Computed values

HfSnO4, (001) film, about 10 Å thick (on the ordered crystal's own axes), with Se for the outermost O by GGA-PBEsol -> calculated lowest direct bandgap 0.297 eV
Fe15Pd [Pm-3m, #221], neutral missing Fe atom (site 1 of 4), 32-atom cell by N12 -> mean density of states in a window of roughly ±0.4 eV centred on EF 1.015 states/eV per atom, spin polarization P close to the Fermi level -17.05 %, net spin magnetisation per cell 73.05 μB, highest spin moment of any atom 2.613 μB
Ca2AgIn8 [P4/mmm, #123] by LDA -> mean density of states in a window of roughly ±0.4 eV centred on EF 0.449 states/eV per atom
Mg3YRhNi7 [R3m, #160], Co incorporated on the Rh sublattice, 1 in 4 by GGA-PBEsol (remark: doubtful) -> ΔE_sub 0.83 eV
CaPtAl [Pbcm, #57] by HSE (remark: doubtful: it includes the strain energy of another functional's geometry) -> ΔEf -1.03 eV/atom
Hf5N4(100) slab [I4/m, #87], 10.6 Å film by BLYP -> work function 2.01 eV
CuBiO2 [Immm, #71] by HSE -> calculated largest energy gap near the Fermi level 1.633 eV, calculated energy gap between occupied and unoccupied states 1.633 eV
ScHfAg(010) slab [Pnma, #62], 9.5 Å film by r2SCAN+D3(BJ)-ATM -> γ_surf 1.80 J/m2
BaCu2O2 [I41/amd], Cd substituting for Cu, 1 in 12 by LDA+U (remark: doubtful: the moment doesn't fit the electron count, so bands are partly filled on this k-mesh) -> net spin magnetisation per cell 0.836 μB, highest spin moment of any atom 0.183 μB
FeIr3 [Pm-3m, #221] by LDA -> mean density of states in a window of roughly ±0.4 eV centred on EF 1.176 states/eV per atom, spin polarization P close to the Fermi level 0.06 %
Sr3IrN3(0001) slab [P6_3/m, #176], 7.9 Å film by HSE (remark: doubtful: it includes the strain energy of another functional's geometry) -> γ_surf 0.71 J/m2
MnB4O7 [Cmcm], Si substituting for B (site 1 of 2), 1 in 16 by r²SCAN -> a-axis length 10.96 angstrom, b-axis lattice constant 6.708 angstrom, lattice constant c 5.266 angstrom, average distance from the dopant site to its 4 nearest neighbors 1.633 angstrom, per-atom volume change ΔV/V0 3.002 %